Simulation summary

Crystal & Symmetry & Method & Volume [Å³ per atom] \\
\hline
Ba$_3$O$_2$Se & I4/mmm, #139 & MACE-MPA-0 (machine-learned potential) & 28.1 \\